Computed values

compound	space group	system	functional	mean atomic volume [A^3/atom]
Sn<sub>3</sub>GeS<sub>2</sub>Se<sub>6</sub>	P3m1, No. 156	+0.8% isotropic strain within the (0001) plane	HSE06+D3(BJ)	23.3
ScNbSn	P4/nmm, No. 129	-	PBEsol	21.0